Simulation summary

Q: What does DFT-PBE give for pyrite-type palladium disulfide (space group Pa-3)?
A: The density of states within about 0.4 eV of the Fermi level is 0.571 states/eV per atom.

Task: estimate the DFT-PBEsol result for the (11-20) surface of GaAlPSb (space group R3m) (4.1 Å film).
Answer: computed band gap 1.6 eV

Q: What does DFT-PBEsol give for neutral Ga_{Sb} in CuAu-ordered GaAs0.5Sb0.5 (under +2.4% of biaxial strain in the (001) plane, 32-atom cell) (remark: doubtful: the moment doesn't fit the electron count, so bands are partly filled on this k-mesh)?
A: The net spin moment of the cell is 0.752 μB and the largest spin moment on one atom is 0.046 μB.

Q: What does DFT-PBE give for L12 AuPd3?
A: The density of states within about 0.2 eV of the Fermi level is 1.230 states/eV per atom and the mean Fermi velocity is 2.982 10⁵ m/s.

Task: estimate the DFT (LDA) result for neutral V_{N} in HfTaCN (space group R3m) (28-atom cell, from the pure elements) (remark: doubtful: it includes the strain energy of another functional's geometry).
Answer: formation energy 3.0 eV

Q: What does DFT-PBE give for a thin film exposing the (010) face of InGaAlAs3 (about 10 Å thick ({100} on the underlying tetragonal axes))?
A: The lattice constant a is 4.155 Å, the lattice constant b is 17.67 Å, the mean distance to the nearest neighbour is 2.508 Å and the height between the outermost atoms is 8.981 Å.

Task: estimate the DFT-PBEsol result for a MgPb(0 0 1) slab (space group Pmma) (16.0 Å film).
Answer: computed band gap 0.0 eV

Task: estimate the DFT (LDA) result for Ti_{Sc} in lutetium scandate (space group P3m1) (1 in 6).
Answer: substitution energy 2.4 eV

Task: estimate the DFT (LDA) result for a (110) film of YScN2 (about 10 Å thick ({100} on the underlying cubic axes), with In for the outermost Y).
Answer: ionization potential 4.6 eV

Task: estimate the DFT-r2SCAN result for a Ru3Co4(1 0 0) slab (space group C2/m) (12.4 Å film).
Answer: density of states within about 0.2 eV of the Fermi level 1.546 states/eV per atom

Task: estimate the r2SCAN+D3(BJ) result for ordered GaSe0.5S0.5 (space group R3m) (remark: doubtful: it includes the strain energy of another functional's geometry).
Answer: formation energy -0.7 eV/atom

Q: What does PET-OMat-S (machine-learned potential) give for AuCuSn2 (space group P-3m1)?
A: The elastic constant C44 is 32.04 GPa.

Task: estimate the DFT (LDA) result for N substituting for C (site 6 of 6) in SnSi5C6 (space group P3m1) (1 in 24) (remark: doubtful).
Answer: net spin moment of the cell 0.000 μB and largest spin moment on one atom 0.000 μB

Q: What does DFT (LDA) give for the (001) surface of Co2NiCu2 (space group Immm) (6.2 Å film)?
A: The work function is 4.1 eV.

Q: What does DFT-PBE give for an orthorhombic lead chloride(0 1 0) slab (4.5 Å film) (remark: doubtful: it includes the strain energy of another functional's geometry)?
A: The surface energy is 0.0 J/m2.

Task: estimate the SevenNet-l3i5 (machine-learned potential) result for Ti4SnGeO12 (space group C222) (remark: doubtful: the cell and its end members may not have kept one structure).
Answer: energy of mixing from Ti2SnO6 and Ti2GeO6 in the C222 structure 3.307 meV/atom